Compound, Symmetry, Theory, Average volume per atom [Å^3/atom]
Co4N, Pm-3m, GGA-PBEsol, 10.0
Cu₅Cd₂S₇, No. 160, PET-OMat-S (machine-learned potential), 19.8